Calculated properties

Compound, Space group, Method, Result
monoclinic AlIn2O4, P21/m, r2SCAN, magnetic moment 0.0 μB per atom
monoclinic GaCuO, C2/m, r2SCAN, volume 11 Å³ per atom